Ni2MnGeO6 (R3), at 600 K by r²SCAN+U => κph ∥ a 7.5 W/(m K), phonon thermal conductivity along b 7.5 W/(m K), lattice part of the thermal conductivity along c 7.5 W/(m K)